First-principles data

When a threefold-coordinated C atom (Si_3≡C•) near the interface of SiO₂ on polar 4H-SiC faces (0.8 Å into the 4H-SiC from interface 2, the C face, (000-1), of 4H-SiC against SiO2, total charge 0, reaction: C-H + HF → C-F + H2) is calculated with HSE (remark: one path at one site in one model; not checked against measurements), the ΔE_rxn is 2.20 eV.